Computed values

Within r2SCAN+rVV10, Pm-3m ErMg(111) on R-3 In6WO12(0001) is found to have a minimum atom–atom distance between film and substrate of 2.07 angstrom and an interfacial dipole of -1.02 eV.

cubic TiN(100) on NaCl-type LuN(100) was studied in r2SCAN+rVV10, where its minimum atom–atom distance between film and substrate equals 2.43 angstrom and its interfacial dipole equals 0.0641 eV.